We ran rVV10 on C$_{14}$H$_8$S$_2$ (No. 14) and found that its harmonic average of the effective mass of holes over crystal directions is 2.505 m₀, its Voigt–Reuss–Hill shear modulus is 5.43 GPa, its isotropic Young's modulus in the Voigt–Reuss–Hill (VRH) scheme is 14.42 GPa and its ν$_H$ is 0.328.
When Ca3 Hf1 O7 Ti1 (No. 107) (pressurized to 8 GPa) is calculated with LAK, the harmonic average of the effective mass of holes over crystal directions is 1.342 m₀.